Task: estimate the PBE result for Ga3Al3NAs5 (#25) (-1.6% biaxial strain in the (001) plane).
Answer: volume per atom 20.9 Å³ per atom